Crystal; Symmetry; System; Functional; Remark; Highest zone-center phonon [cm⁻¹]
Cs₂MoOBr₅; I4mm; on the lattice of Cs2MoOCl5; DFT (r2SCAN); without LO-TO splitting; 968
KCuCl₂; R3̄m; +1% biaxial strain in the (0001) plane; DFT (r2SCAN); without LO-TO splitting; 410
Ir₃Ga₂Al; P4/mmm; +1.5% biaxial strain in the (001) plane; DFT (PBEsol); without LO-TO splitting; 354
Ga₂Al₂As₃P; Cmm2; -; DFT (PBEsol); without LO-TO splitting; 403
ZrPb₂S₅Se; P3m1; -; r2SCAN+D3(BJ); without LO-TO splitting; 317
MgCd3Zn3S7; R3m; -; DFT (PBEsol); without LO-TO splitting; 390
CaSn2As; P4/mmm; on the lattice of CaSn2Sb; DFT (PBEsol); without LO-TO splitting; 168
Pt₇Sb; Fm3̄m; -; hybrid DFT (HSE06); without LO-TO splitting; 186